{"formula": "SiO₂ film on the Si(001) substrate in model 2", "case": "Si atom (bonded to 1 O at 1.69 Å and 3 Si at 2.35 to 2.45 Å; 1.7 Å from the defect's centre; 2.6 Å into the Si from the interface) at a regular Si-Si bond with added S (charge 0; 1.6 Å into the Si from the interface) in a stack", "xc": "r2SCAN ΔSCF on HSE06 geometries", "remark": "atoms' shifts narrowly missed their lab check; one small model of the interface; the passivant doesn't stay bonded at the defect; the named bond stays whole, and another breaks; the frozen core made Si's shifts 12% too large in test molecules", "core-level Si 2p binding-energy shift (relative to the same atom without the defect) [eV]": 0.00}